Computed values

BaAu2 intermetallic in P6/mmm, no. 191 was studied in MACE-MPA-0 (machine-learned potential), where its elastic tensor component C44 equals 18.05 GPa, its Poisson's ratio (Voigt–Reuss–Hill average) equals 0.335, its isotropic aggregate VP equals 2.529 km/s, its transverse acoustic velocity vT in polycrystalline form equals 1.259 km/s and its θD from elastic constants equals 136.1 K.

CdS2Te2Zn3 in R3m, no. 160 was studied in PET-MAD-S 1.6 (machine-learned potential), where its elastic tensor component C44 equals 18.21 GPa, its Poisson's ratio (Voigt–Reuss–Hill average) equals 0.315, its isotropic aggregate VP equals 4.027 km/s, its transverse acoustic velocity vT in polycrystalline form equals 2.095 km/s and its θD from elastic constants equals 237.9 K.

Within EAM (force field), Co3Pd intermetallic in P-6m2, no. 187 is found to have an elastic tensor component C44 of 52.89 GPa, a Poisson's ratio (Voigt–Reuss–Hill average) of 0.355, an isotropic aggregate VP of 5.132 km/s, a transverse acoustic velocity vT in polycrystalline form of 2.431 km/s and a θD from elastic constants of 353.6 K.

Within MACE-MPA-0 (machine-learned potential), Ti7Sn4 intermetallic in R-3m, no. 166 is found to have an elastic tensor component C44 of 26.96 GPa, a Poisson's ratio (Voigt–Reuss–Hill average) of 0.385, an isotropic aggregate VP of 4.613 km/s, a transverse acoustic velocity vT in polycrystalline form of 1.992 km/s and a θD from elastic constants of 251.3 K.

Within PET-OMat-S (machine-learned potential), CrPd12Zn3 intermetallic in P4/mmm, no. 123 is found to have an elastic tensor component C44 of 65.79 GPa, a Poisson's ratio (Voigt–Reuss–Hill average) of 0.372, an isotropic aggregate VP of 4.141 km/s, a transverse acoustic velocity vT in polycrystalline form of 1.872 km/s and a θD from elastic constants of 255.3 K.

Cs2AgAuS2 in P-6m2 was studied in PET-MAD-S 1.6 (machine-learned potential), where its elastic tensor component C44 equals 15.21 GPa, its Poisson's ratio (Voigt–Reuss–Hill average) equals 0.335, its isotropic aggregate VP equals 2.940 km/s, its transverse acoustic velocity vT in polycrystalline form equals 1.464 km/s and its θD from elastic constants equals 158.8 K.

AlBi2In5P4 in P3m1, no. 156 was studied in SevenNet-l3i5 (machine-learned potential), where its elastic tensor component C44 equals 10.68 GPa, its Poisson's ratio (Voigt–Reuss–Hill average) equals 0.354, its isotropic aggregate VP equals 3.459 km/s, its transverse acoustic velocity vT in polycrystalline form equals 1.642 km/s and its θD from elastic constants equals 178.2 K.

Within PET-OMat-S (machine-learned potential), UPd2Al3 intermetallic in P6/mmm, no. 191 (remark: not the ground state) is found to have an elastic tensor component C44 of 67.39 GPa, a Poisson's ratio (Voigt–Reuss–Hill average) of 0.277, an isotropic aggregate VP of 4.905 km/s, a transverse acoustic velocity vT in polycrystalline form of 2.725 km/s and a θD from elastic constants of 346.8 K.

Within PET-OMat-S (machine-learned potential), scandium titanium tin nitride (Sc3TiSn2N2) in P3m1, no. 156 is found to have an elastic tensor component C44 of 77.69 GPa, a Poisson's ratio (Voigt–Reuss–Hill average) of 0.220, an isotropic aggregate VP of 6.138 km/s, a transverse acoustic velocity vT in polycrystalline form of 3.677 km/s and a θD from elastic constants of 476.4 K.

Within PET-OMAD-S (machine-learned potential), MgPb4S4Se in R3m, no. 160 is found to have an elastic tensor component C44 of 43.51 GPa, a Poisson's ratio (Voigt–Reuss–Hill average) of 0.286, an isotropic aggregate VP of 3.590 km/s, a transverse acoustic velocity vT in polycrystalline form of 1.965 km/s and a θD from elastic constants of 224.4 K.

Within PET-OMat-S (machine-learned potential), Hf2Co2Ag in P4/mbm is found to have an elastic tensor component C44 of 59.21 GPa, a Poisson's ratio (Voigt–Reuss–Hill average) of 0.343, an isotropic aggregate VP of 4.193 km/s, a transverse acoustic velocity vT in polycrystalline form of 2.051 km/s and a θD from elastic constants of 271.3 K.

Mg4Pt2GaPb intermetallic in P-6m2, no. 187 was studied in MACE-MPA-0 (machine-learned potential), where its elastic tensor component C44 equals 30.80 GPa, its Poisson's ratio (Voigt–Reuss–Hill average) equals 0.348, its isotropic aggregate VP equals 3.787 km/s, its transverse acoustic velocity vT in polycrystalline form equals 1.827 km/s and its θD from elastic constants equals 226.7 K.

SrIn intermetallic in R-3m, no. 166 (initialized in the CuPt-type phase) was studied in hybrid DFT (HSE06), where its elastic tensor component C44 equals 19.54 GPa and its energy relative to the R-3m phase equals 143.9 meV/atom.

potassium indium bismuth hydride (KInBiH) in P3m1, no. 156 was studied in vdW-DF2, where its elastic tensor component C44 equals 9.19 GPa, its Poisson's ratio (Voigt–Reuss–Hill average) equals 0.254, its isotropic aggregate VP equals 2.523 km/s, its transverse acoustic velocity vT in polycrystalline form equals 1.450 km/s and its θD from elastic constants equals 150.5 K.

NaO6SbSc2 in R3, no. 146 was studied in SevenNet-0 (machine-learned potential), where its elastic tensor component C44 equals 50.98 GPa, its Poisson's ratio (Voigt–Reuss–Hill average) equals 0.301, its isotropic aggregate VP equals 6.632 km/s, its transverse acoustic velocity vT in polycrystalline form equals 3.537 km/s and its θD from elastic constants equals 506.4 K.

cerium manganese iridium arsenide (Ce2MnIr4As3) in P-4m2, no. 115 was studied in MACE-MPA-0 (machine-learned potential) (remark: not the ground state), where its elastic tensor component C44 equals 48.06 GPa, its Poisson's ratio (Voigt–Reuss–Hill average) equals 0.377, its isotropic aggregate VP equals 4.269 km/s, its transverse acoustic velocity vT in polycrystalline form equals 1.896 km/s and its θD from elastic constants equals 242.7 K.

Within MACE-MPA-0 (machine-learned potential), Co2PtNi3 intermetallic in R-3m, no. 166 is found to have an elastic tensor component C44 of 75.15 GPa, a Poisson's ratio (Voigt–Reuss–Hill average) of 0.309, an isotropic aggregate VP of 5.434 km/s, a transverse acoustic velocity vT in polycrystalline form of 2.856 km/s and a θD from elastic constants of 417.1 K.

Cd2HgZnS4 in R3m was studied in MACE-MPA-0 (machine-learned potential), where its elastic tensor component C44 equals 13.99 GPa, its Poisson's ratio (Voigt–Reuss–Hill average) equals 0.356, its isotropic aggregate VP equals 3.816 km/s, its transverse acoustic velocity vT in polycrystalline form equals 1.804 km/s and its θD from elastic constants equals 206.9 K.

Within DFT (LDA), GeBi2Se2Te2 in R-3m is found to have an elastic tensor component C44 of 34.71 GPa, a Poisson's ratio (Voigt–Reuss–Hill average) of 0.325, an isotropic aggregate VP of 3.241 km/s, a transverse acoustic velocity vT in polycrystalline form of 1.650 km/s and a θD from elastic constants of 183.0 K.

alpha′-Ag3In in Pm-3m, no. 221 was studied in DFT (r2SCAN), where its elastic tensor component C44 equals 40.93 GPa, its Poisson's ratio (Voigt–Reuss–Hill average) equals 0.384, its isotropic aggregate VP equals 3.518 km/s, its transverse acoustic velocity vT in polycrystalline form equals 1.529 km/s and its θD from elastic constants equals 194.7 K.

Within PET-OMat-S (machine-learned potential), Ag7Cu2Sn3 intermetallic in P3m1, no. 156 is found to have an elastic tensor component C44 of 7.64 GPa and a Poisson's ratio (Voigt–Reuss–Hill average) of 0.456.

Hf3Rh4Ni intermetallic in P4/mmm, no. 123 was studied in PET-OMat-S (machine-learned potential), where its elastic tensor component C44 equals 72.78 GPa, its Poisson's ratio (Voigt–Reuss–Hill average) equals 0.371, its isotropic aggregate VP equals 4.367 km/s, its transverse acoustic velocity vT in polycrystalline form equals 1.978 km/s and its θD from elastic constants equals 262.6 K.

GePPd2Sr in I4mm, no. 107 was studied in SevenNet-l3i5 (machine-learned potential), where its elastic tensor component C44 equals 35.36 GPa, its Poisson's ratio (Voigt–Reuss–Hill average) equals 0.341, its isotropic aggregate VP equals 4.165 km/s, its transverse acoustic velocity vT in polycrystalline form equals 2.046 km/s and its θD from elastic constants equals 255.6 K.

Sr3Tl intermetallic in P4/mmm, no. 123 (keeping the Sr3Al lattice) was studied in DFT (r2SCAN), where its elastic tensor component C44 equals 13.77 GPa, its Poisson's ratio (Voigt–Reuss–Hill average) equals 0.253, its isotropic aggregate VP equals 2.863 km/s, its transverse acoustic velocity vT in polycrystalline form equals 1.646 km/s and its θD from elastic constants equals 155.2 K.